First-principles data

Li₂MgGeCl₆ (No. 146) | r2SCAN | VB1–VB2 splitting: 0.99 eV
BaZn(SO₄)₂ (No. 147) | r2SCAN | VB1–VB2 splitting: 0.00 eV
PaIO₆ (No. 148) | r2SCAN | VB1–VB2 splitting: 0.00 eV
RuOsTe₄ (No. 10) | r2SCAN | VB1–VB2 splitting: 0.56 eV
In2Ga3As3S3 (Pmm2) | r²SCAN+rVV10 | VB1–VB2 splitting: 0.02 eV
C3H14F5N (P-1) | r²SCAN+rVV10 | VB1–VB2 splitting: 0.00 eV
Cd(SH)Br (No. 186) | r²SCAN+rVV10 | VB1–VB2 splitting: 0.00 eV
Cu₂(CH₄N₂S)(CN)₂ (No. 4) | r2SCAN | VB1–VB2 splitting: 0.00 eV
K₃PmTb₂Se₆ (No. 12) | r²SCAN+rVV10 | VB1–VB2 splitting: 0.00 eV
Na3Bi2Cl9 (P321) | r²SCAN+rVV10 | VB1–VB2 splitting: 0.89 eV
C₂₆H₃₄N₄ (No. 2) | r²SCAN+rVV10 | VB1–VB2 splitting: 0.15 eV
Cs₂LiAlAs₂ (No. 72) | r²SCAN+rVV10 | VB1–VB2 splitting: 0.25 eV
C₁₀H₁₀Cl₂N₂Si (No. 2) | r²SCAN+rVV10 | VB1–VB2 splitting: 0.05 eV
C₈H₁₀O₄ (No. 2) | r²SCAN+rVV10 | VB1–VB2 splitting: 0.53 eV
Sm3TaO7 (Cmcm) | r2SCAN | VB1–VB2 splitting: 0.04 eV
SrSnF6 (R-3) | r2SCAN | VB1–VB2 splitting: 0.00 eV
CsMg4SbAs2 (P4/mmm) | r²SCAN+rVV10 | VB1–VB2 splitting: 0.02 eV
SrMoO₃(SeO₃) (No. 2) | r2SCAN | VB1–VB2 splitting: 0.01 eV
LaZnBiO (No. 129) | r2SCAN | VB1–VB2 splitting: 0.00 eV
C₁₃H₉FN₄O₄ (No. 2) | r²SCAN+rVV10 | VB1–VB2 splitting: 0.06 eV
Hf₂FePdBi₂ (No. 122) | r2SCAN | VB1–VB2 splitting: 0.00 eV
ordered PbBr₁.₅Cl₀.₅ (No. 12) | r²SCAN+rVV10 | VB1–VB2 splitting: 0.00 eV
Cs₃Cd₂GeCl₉ (No. 164) | r²SCAN+rVV10 | VB1–VB2 splitting: 1.59 eV
NbBrCl₃ (No. 12) | r²SCAN+rVV10 | VB1–VB2 splitting: 1.06 eV
BiInGa2S6 (C2/c) | r2SCAN | VB1–VB2 splitting: 0.20 eV
Ba₃WO₅Cl₂ (No. 63) | r2SCAN | VB1–VB2 splitting: 0.08 eV
C5H10Br2O2 (P21/c) | r²SCAN+rVV10 | VB1–VB2 splitting: 0.00 eV
HfSbH (P-6m2) | r2SCAN | VB1–VB2 splitting: 0.29 eV
La₆TeO₁₂ (No. 148) | r2SCAN | VB1–VB2 splitting: 0.00 eV
Cs₂U₃HfO₁₂ (No. 166) | r2SCAN | VB1–VB2 splitting: 0.13 eV
C₂₄H₂₆N₄O₆S₂ (No. 2) | r²SCAN+rVV10 | VB1–VB2 splitting: 0.86 eV
C₂H₇O₂N₃ (No. 2) | r²SCAN+rVV10 | VB1–VB2 splitting: 0.18 eV